Task: estimate the r2SCAN+rVV10 result for C13H16BF2NO3 [P1].
Answer: a-axis hole effective mass 3.2 m₀

Q: What does r2SCAN+rVV10 give for Tl3TaSe3S [R3m]?
A: The valence-band hole effective mass within the ab plane is 1.2 m₀ and the c-axis hole mass m_h,c is 0.42 m₀.

Task: estimate the r²SCAN result for KZn(HPO4)(H2PO4)·H2O [P-1, triclinic].
Answer: m_h* (2° from c) 5.2 m₀ and hole mass 16° off [1−10] 27 m₀

Task: estimate the r2SCAN+U result for CaMg14FeO16 [Pmmm, orthorhombic].
Answer: a-axis hole effective mass 9.5 m₀ and c-axis hole mass m_h,c 35 m₀

Q: What does r2SCAN+U give for Fr2RbNiF6 [I4/mmm]?
A: The valence-band hole effective mass within the ab plane is 27 m₀ and the c-axis hole mass m_h,c is 1.3 m₀.

Task: estimate the r2SCAN+rVV10 result for NaIn(IO3)4 [P21/c, monoclinic].
Answer: hole effective mass m_h* at 17° from [100] 1.4 m₀, hole effective mass at 17° from the normal to the ab plane 2.8 m₀ and effective hole mass parallel to b 8.0 m₀

Task: estimate the r²SCAN result for CsPmCr2O8 [P-3m1, trigonal].
Answer: valence-band hole effective mass within the ab plane 3.3 m₀ and c-axis hole mass m_h,c 19 m₀

Q: What does r2SCAN+U give for AcCoIrO6 [P312, trigonal]?
A: The valence-band hole effective mass within the ab plane is 7.6 m₀ and the c-axis hole mass m_h,c is 7.0 m₀.

Q: What does r²SCAN give for AuSbOS [P21]?
A: The hole effective mass m_h* at 4° from [100] is 1.5 m₀, the effective hole mass parallel to b is 6.2 m₀ and the hole effective mass at 4° from the normal to the ab plane is 14 m₀.

Q: What does r²SCAN give for BaY2O4 [Pnma]?
A: The c-axis hole mass m_h,c is 2.6 m₀, the effective hole mass parallel to b is 2.8 m₀ and the a-axis hole effective mass is 4.9 m₀.

Task: estimate the r2SCAN+rVV10 result for K2C6O4Br2·2H2O [P21/c, monoclinic].
Answer: effective hole mass parallel to b 1.4 m₀ and a-axis hole effective mass 7.9 m₀

Task: estimate the r²SCAN result for LaAl2B28 [P1, triclinic].
Answer: effective hole mass along a direction tilted 18° from the normal to the b–c plane 1.3 m₀, hole mass 12° off [01−1] 1.7 m₀ and hole mass 24° off [011] 3.7 m₀

Q: What does r2SCAN+rVV10 give for LaInGeS4 [P21, monoclinic]?
A: The m_h* (3° from c) is 0.45 m₀, the effective hole mass along a direction tilted 3° from the normal to the b–c plane is 1.0 m₀ and the effective hole mass parallel to b is 1.7 m₀.

Task: estimate the r2SCAN+U result for Ca3FeRhO6 [R-3c, rhombohedral].
Answer: valence-band hole effective mass within the ab plane 6.8 m₀ and c-axis hole mass m_h,c 1.9 m₀

Q: What does r²SCAN give for AlSnIrO6 [P-31c, trigonal]?
A: The valence-band hole effective mass within the ab plane is 1.9 m₀.

Task: estimate the r2SCAN+rVV10 result for Sn2PoSe6 [C2/m, monoclinic].
Answer: hole effective mass at 10° from the normal to the ab plane 0.48 m₀, effective hole mass parallel to b 0.51 m₀ and hole effective mass m_h* at 10° from [100] 2.6 m₀

Q: What does r²SCAN give for BaSrHf2O6 [I-42m]?
A: The valence-band hole effective mass within the ab plane is 3.1 m₀ and the c-axis hole mass m_h,c is 1.6 m₀.

Q: What does r²SCAN give for HgBeS2 [I-42d, tetragonal]?
A: The valence-band hole effective mass within the ab plane is 0.99 m₀ and the c-axis hole mass m_h,c is 0.75 m₀.

Task: estimate the r²SCAN result for TlBH4 [Imm2, orthorhombic].
Answer: c-axis hole mass m_h,c 0.56 m₀, a-axis hole effective mass 0.74 m₀ and effective hole mass parallel to b 0.94 m₀

Q: What does r²SCAN give for Sr2Ag2F7 [C2/m]?
A: The hole effective mass m_h* at 8° from [100] is 4.3 m₀.

Q: What does r2SCAN+U+rVV10 give for Na3MnIn3Cl8 [R-3m]?
A: The valence-band hole effective mass within the ab plane is 5.4 m₀ and the c-axis hole mass m_h,c is 0.63 m₀.

Q: What does r2SCAN+rVV10 give for Rb5O2Br [Cmcm, orthorhombic]?
A: The a-axis hole effective mass is 2.4 m₀ and the c-axis hole mass m_h,c is 7.1 m₀.

Task: estimate the r2SCAN+rVV10 result for RbAg2TeCl8 [P-1, triclinic].
Answer: hole mass 5° off [1−1−1] 0.35 m₀, hole mass 19° off [11−1] 5.5 m₀ and hole mass 23° off [1−11] 15 m₀

Q: What does r2SCAN+rVV10 give for K2LiGeBr5 [Cmc21, orthorhombic]?
A: The a-axis hole effective mass is 0.80 m₀, the effective hole mass parallel to b is 1.3 m₀ and the c-axis hole mass m_h,c is 1.4 m₀.

Q: What does r²SCAN give for SrRuF6 [P-1, triclinic]?
A: The hole effective mass at 23° from the normal to the ab plane is 24 m₀ and the hole effective mass m_h* at 10° from the b* axis is 25 m₀.

Q: What does r²SCAN give for PbRuF6 [P-1]?
A: The hole mass 19° off [011] is 1.6 m₀, the hole effective mass m_h* at 14° from [100] is 3.0 m₀ and the hole mass 9° off [01−1] is 39 m₀.

Task: estimate the r2SCAN+U result for NiWO4 [C2/m, monoclinic].
Answer: m_h* (2° from c) 2.7 m₀, effective hole mass parallel to b 6.0 m₀ and effective hole mass along a direction tilted 2° from the normal to the b–c plane 8.2 m₀

Q: What does r2SCAN+rVV10 give for C17H13ClN4O [P-1, triclinic]?
A: The hole mass 3° off [101] is 2.3 m₀, the hole mass 7° off [10−1] is 27 m₀ and the effective mass of holes normal to the (010) plane is 44 m₀.

Q: What does r²SCAN give for YCuSnS3 [Ama2]?
A: The effective hole mass parallel to b is 0.88 m₀, the c-axis hole mass m_h,c is 0.93 m₀ and the a-axis hole effective mass is 3.8 m₀.

Q: What does r2SCAN+U give for Fe2GaO4 [C2/c, monoclinic]?
A: The effective hole mass parallel to b is 4.9 m₀ and the m_h* (⊥ ab plane) is 5.6 m₀.

Task: estimate the r2SCAN+U result for Ag2CuFeF7 [C2/c, monoclinic].
Answer: effective hole mass parallel to b 7.4 m₀, hole effective mass m_h* at 2° from [100] 15 m₀ and hole effective mass at 2° from the normal to the ab plane 42 m₀

Task: estimate the r2SCAN+rVV10 result for ordered Rb0.5Li0.5NpSe2 [Cmcm, orthorhombic].
Answer: a-axis hole effective mass 0.11 m₀ and effective hole mass parallel to b 29 m₀